{"compound": "aqueous species In(NH3)4(H2O)2³⁺", "system": "octahedral, spin multiplicity 1", "method": "B3LYP-D4/C-PCM with no outer waters", "shortest bond length from In to ammonia [Å]": 2.242, "longest bond length from In to ammonia [Å]": 2.249, "In–O(H2O) bond length [Å]": 2.305}